Calculated properties

Formula & Symmetry & Case & Functional & Density of states within about 0.2 eV of the Fermi level [states/eV per atom] & Mean Fermi velocity [10⁵ m/s] \\
\hline
orthorhombic ordered Ti₀.₅Zr₀.₅Ge & #65 & at 5 gigapascals & DFT (LDA) & 0.496 & 3.476 \\